Calculated properties

- MnNiAs (P6̄2m): DFT (r2SCAN) mean atomic volume 14 A^3/atom